Formula; Symmetry; Method; DOS near E_F (about ±0.2 eV) [states/eV per atom]
Zr2PdCu3In2; P-4m2; LDA; 0.255